We ran DFT (r2SCAN) on aluminum-site silicon in AlGaS2Se in Cm, no. 8 (1 of 6 replaced) and found that its lattice constant a is 12.33 Å, its length of lattice vector b is 3.805 Å, its lattice constant c is 5.453 Å, its avg. dopant–NN distance (4 neighbors) is 2.312 Å and its volume change per atom is 0.340 %.
We ran hybrid DFT (HSE06) on the (0001) surface plane of Cu2Pt3 in R-3m, no. 166 (10.8 Å thick) and found that its density of states within about 0.2 eV of the Fermi energy is 0.311 states/eV per atom.
When Sb substituting for Se in LiInSe2 in I41/amd (1 in 16) is calculated with r2SCAN+rVV10, the ΔE_sub is 2.41 eV.
When FeHg3Se9Zn5 in Cm, no. 8 (near configuration) is calculated with hybrid DFT (HSE06) (remark: doubtful: it includes the strain energy of another functional's geometry), the E_int of the pair (< 0 for attraction) is -1.196 eV.
When sulfur-site bromine (next to 1 Cu and 3 Ti) in CoCu2S8Ti3 in R-3m, no. 166 (1 of 16 replaced) is calculated with MACE-MPA-0 (machine-learned potential), the ΔE_sub is 0.43 eV.
When the (001) surface plane of pyrite-type N2Pt (4.8 Å thick) is calculated with HLE17 (remark: doubtful: the cell's symmetry or starting geometry may have kept it from a lower structure), the CBM depth below vacuum is 5.70 eV.
When zirconium-site bismuth in GeO5SrZr in C2/c, no. 15 (1 of 4 replaced) is calculated with GW (G0W0@HSE06), the calculated largest Eg near the Fermi energy is 2.271 eV and the calculated HOMO-LUMO energy gap ΔEHL is 2.223 eV.
We ran DFT (PBEsol) on AlAs2In2P in I-4m2, no. 119 and found that its heat of formation is -0.27 eV/atom.